initially clean Cu(111) surface with F at a coverage of 1.5 × 10¹⁴ cm⁻², recoil ejection of Cu from the surface, kick along the outward normal to the Cu atom, which has 9 Cu-Cu and 1 Cu-F bonds to the surface and lies 1.40 Å below the highest atom, 0.66 nm² cell at 0 K, one trajectory after a recoil of 5.706 eV
functional: r²SCAN molecular dynamics
remark: may be off, as the trajectory didn't conserve energy well
sphere-integrated magnetic moment on the Cu after 13.99 fs: 0.00 Bohr magnetons
sphere-integrated magnetic moment on the Cu after 25.69 fs: 0.00 Bohr magnetons
sphere-integrated magnetic moment on the Cu after 40.74 fs: 0.00 Bohr magnetons
sphere-integrated magnetic moment on the Cu after 57.29 fs: 0.00 Bohr magnetons
sphere-integrated magnetic moment on the Cu after 76.2 fs: 0.00 Bohr magnetons
sphere-integrated magnetic moment on the Cu after 95.81 fs: 0.00 Bohr magnetons